Formula & Symmetry & System & Functional & Result & experiment \\
\hline
m-hafnium oxide & - & - & r²SCAN & depth of the self-trapped hole's level 1.34 eV; hole self-trapping energy 0.40 eV; depth of the level of a hole self-trapped on O 1.34 eV & - \\
BaCdTl3 & I4mm & - & r²SCAN & volume 32 Å³ per atom & - \\
GaRuO4 & P21/c & - & r²SCAN & shear modulus 98 GPa; Young's modulus 256 GPa & - \\
Ta7Rh8Sr16SbO48 & I4/m, no. 87 & - & r2SCAN, without spin-orbit coupling, at 300 K & density-of-states mass of the electrons 1.00 mₑ; density-of-states mass of the holes 7.58 mₑ & - \\
half-Heusler CoMnSb(210) & - & - & r²SCAN & surface energy 1.5 J/m² & - \\
Cu2NiSiO5 & C2/m & - & r2SCAN+U & shear modulus 50 GPa; Young's modulus 132 GPa & - \\
zirconium disilicide(111) & Cmcm, no. 63 & - & r²SCAN & work function 4.0 eV & ZrSi2 (Cmcm): work function 3.9 eV \\
Ga4Zn7Y3 & C2/m, no. 12 & Ar in an interstitial position & r²SCAN & volume that one added Ar atom takes up 48.1 Å³; change of the cell's net moment with one Ar atom added 0.00 μB & - \\
zircon-type YAsO4 & I41/amd & (100) surface & r²SCAN & ionization energy 7.8 eV & - \\
BeMgTe2 & I-42d, no. 122 & - & HSE & calculated least direct gap 2.86 eV; calculated band gap with spin-orbit coupling 2.57 eV & - \\
V4NiCuO12 & C2, no. 5 & - & HSE & volume 13 Å³ per atom & - \\
OsTi3Zr2(12-32) & R-3m, no. 166 & - & r²SCAN & surface energy 2.3 J/m² & - \\
Sn2In2Sr & P-3m1, no. 164 & - & r²SCAN & volume 32 Å³ per atom & - \\
AlFe2Tb(10-10) & P-3m1, no. 164 & - & r²SCAN & work function 3.3 eV & - \\
Cu4TeSe3 & Pmn2_1, no. 31 & - & r2SCAN+rVV10 & shear modulus 12 GPa; Young's modulus 35 GPa & - \\
Al4Cu3Co(104) & P4/mmm, no. 123 & - & r²SCAN & work function 4.6 eV & - \\
Au2Hf(110) & I4/mmm, no. 139 & - & r²SCAN & surface energy 1.2 J/m² & - \\
beta-rubidium carbonate(010) & Pnma, no. 62 & - & r²SCAN & surface energy 0.2 J/m² & - \\
La2MgO2Se2 & P42/nmc & - & r²SCAN & bulk modulus 69 GPa & - \\
TiSc2O5 & Cmc2_1, no. 36 & - & G0W0@r2SCAN & calculated excess of the least direct gap over the band gap by G0W0 with spin-orbit coupling 0.04 eV & - \\
WTaB(170) & Cmcm, no. 63 & - & r²SCAN & work function 4.8 eV & - \\
PdHf3C & Cmcm, no. 63 & - & r²SCAN & density 12.78 g/cm³; energy above competing phases -2 meV/atom; cohesive energy 6.92 eV/atom; states at Fermi level 0.55 per eV per atom & - \\
cadmium orthosilicate & Pnma, no. 62 & atoms: as cut & G0W0@r2SCAN & calculated band gap by G0W0 4.31 eV & - \\
Pb11Cs12GeBr24Cl12 & Cm, no. 8 & - & HSEsol & density 4.85 g/cm³; energy above competing phases 12 meV/atom & - \\